{"formula": "gas-phase dissociative electron attachment e⁻ + BH(NMe2)2 → B(NMe2)2 + H⁻", "xc": "ωB97M-V//ωB97X-D3(BJ)", "remark": "not checked against measurements", "thermochemical threshold at 0 K [eV]": 3.80}
{"formula": "bare buckled-dimer Ge(100), p(2×2) cell, following nitrogen adsorption to 12.5 × 10¹⁴ cm⁻²", "case": "1.28 nm² cell", "xc": "r2SCAN+rVV10", "remark": "a rebuilt layer, which a real surface needn't reach; this method missed its lab check on level shifts", "HOMO level of the slab's upper half relative to vacuum [eV]": -5.23, "LUMO level of the upper half of the slab relative to vacuum [eV]": -3.94}
{"formula": "interstitial O at the Σ3 (112)[1-10] symmetric tilt grain boundary in IrAl with the CsCl structure", "case": "one solute atom per 0.88 nm²", "xc": "r2SCAN", "remark": "not checked against measurements", "ΔW_sep per solute atom (Rice-Wang), solute at the most stable site of either fracture surface, negative for embrittlement [eV]": -1.93, "change in work of separation per area, solute in the most favourable surface site on either side of the fracture [J m-2]": -0.35, "fracture-surface segregation energy, lowest over the sites of both surfaces, relative to interstitial solute in bulk IrAl (negative = attractive) [eV]": -3.99}
{"formula": "gaseous Fe(C4H6)(CO)2", "case": "name: (butadiene)dicarbonyliron", "xc": "ωB97M-V//ωB97X-D3(BJ)", "remark": "not checked against measurements", "vertical electron detachment energy of the anion [eV]": 1.90}
{"formula": "perovskite SrTiO3 with 1 La for Sr and 1 Al for Ti in 4 formula units", "case": "lowest arrangement found, (001) film clamped to the lattice of LaNiO3, space group P2, pseudocubic axes a ≤ b", "xc": "PBEsol", "remark": "the same calculation in PBEsol on the r2SCAN+rVV10 structure missed its lab check; for one orientation of the dopants", "aa component of the electronic dielectric tensor": 5.65, "optical dielectric constant along the b axis": 5.79, "ε∞ (E ∥ c)": 5.67}
{"formula": "gaseous W(CO)4(OH2)", "case": "name: aquatetracarbonyltungsten", "xc": "ωB97M-V//ωB97X-D3(BJ)", "C 2p character of the added electron's orbital in the geometry-optimised anion [%]": 42, "W 5d character of the added electron's orbital in the geometry-optimised anion [%]": 24, "O 2p character of the added electron's orbital in the geometry-optimised anion [%]": 17, "W 6s character of the added electron's orbital in the geometry-optimised anion [%]": 4, "proportion of the additional electron's orbital in the relaxed negative ion not described by the free atoms' occupied shells [%]": 9, "RMS radius of the excess-electron orbital in the relaxed anion [Å]": 2.2}
{"formula": "α-cristobalite SiO2(101) surface with a single-silanol density of 4.9 nm⁻²", "case": "reaction O-Co(C5H5)* + H2O → O-Co(OH)* + CpH (co-reactant's ligand exchange; following O-H* + CoCp2 → O-Co(C5H5)* + CpH; the grafted Co is bonded to one O and one OH of the surface), 1.63 nm² cell", "xc": "ωB97M-V//r2SCAN+rVV10", "remark": "r2SCAN+rVV10 missed its lab check on barriers; a spin crossing wasn't calculated; its electronic state is in doubt; the reference surface isn't in its lowest form; the reference surface relaxed to a lower form", "energy barrier measured from the adsorbed state [eV]": 1.11, "overall kinetic barrier for reaction and desorption (largest cumulative climb between any state and a later one) [eV]": 1.49}
{"formula": "the gas-phase reaction Ge(NMe2)(OH)3 → Ge(NMe2)(OH)2 + OH", "xc": "PBE0-D3(BJ)", "Ge-O bond distance to the departing ligand in the reactant complex [Å]": 1.765, "cumulative Wiberg-Mayer bond order of the leaving ligand to the remaining fragment": 0.77, "relaxed bond force constant k_relaxed for the bond that dissociates [N/m]": 394, "Bader charge of the leaving ligand in the reactant [e]": -0.64, "unrelaxed electronic dissociation energy [kJ mol⁻¹]": 437}
{"formula": "monoclinic (P21/c) HfO2 with Y on 12.5% of the cation sites, Ce on 6.25% of the cation sites and compensating vacancies on 3.12% of the O sites", "case": "stress-free, one quasi-random Hf26Y4Ce2O62 cell", "xc": "r2SCAN+rVV10", "min(apc, bpc, cpc) [Å]": 5.184, "intermediate edge length of the pseudocubic cell [Å]": 5.196, "longest pseudocubic lattice constant [Å]": 5.348}
{"formula": "monoclinic diarsenic triselenide", "case": "oxygen in an interstitial position (O_i), with the pure elements as reservoirs", "xc": "HSE06", "remark": "a lower state may be missing; not checked against measurements", "formation energy with the Fermi level at midgap [eV]": -0.47, "most stable charge state with the Fermi level at midgap [e]": 0.00, "formation energy in the 0 charge state with the Fermi level at the valence band maximum [eV]": -0.47, "formation energy in the -2 charge state with the Fermi level at the valence band maximum [eV]": 2.62}
{"formula": "InGaZnO4 (amorphous)", "case": "O atom (neighbours Zn at 1.91 Å (which has 4 O), Zn at 2.06 Å (5 O), In at 2.15 Å (5 O), In at 2.35 Å (6 O); 1.79 Å from the defect) at an O vacancy (charge +2; the missing O was bonded to 1 In, 1 Ga and 1 Zn; nearest metals In at 2.1 Å, Ga at 2.3 Å, Zn at 2.4 Å, In at 3.0 Å and In at 3.4 Å)", "xc": "LAK ΔSCF on r2SCAN geometries", "remark": "not checked against measurements; a learned potential made the glass; without the cell's charged background, about 0.2 eV higher per unit of positive charge", "O 1s binding energy relative to the average for oxygen in the defect-free film [eV]": 0.38}
{"formula": "alpha-Al2O3", "sg": "R-3c", "case": "H on O's site, charge +1", "xc": "HSE06", "on-site spring constant k_min of hydrogen in the most compliant direction [eV/Å²]": 3.4, "intermediate principal value of the onsite force-constant tensor Φii of the hydrogen atom [eV/Å²]": 4.8, "on-site IFC of H (stiffest axis) [eV/Å²]": 6.0}